Simulation summary

Task: estimate the transition-state theory on HSE06-D3(BJ)//r²SCAN+rVV10 result for the reaction Sn-O-H* + AlMe3 → Sn-O-AlMe2* + CH4 (next cycle's ligand exchange; following O-H* + SnCl4 → O-SnCl3* + HCl and then O-SnCl3* + H2O → O-SnCl2(OH)* + HCl and then O-SnCl2(OH)* + H2O → O-SnCl(OH)2* + HCl and then O-SnCl(OH)2* + H2O → O-Sn(OH)3* + HCl; the grafted Sn is bonded to one O and one OH of the surface) on α-cristobalite SiO2(101) with 4.9 single silanols per nm² (1.63 nm² cell) (remark: r2SCAN+rVV10 missed its lab check on barriers; the starting surface has a lower form).
Answer: log_10 k(100 °C) for barrier crossing by the adsorbed reactant (k in s⁻¹) 5.5, log_10 k(200 °C) for barrier crossing by the adsorbed reactant (k in s⁻¹) 6.9, log_10 k(300 °C) for barrier crossing by the adsorbed reactant (k in s⁻¹) 7.9 and log_10 k(400 °C) for barrier crossing by the adsorbed reactant (k in s⁻¹) 8.5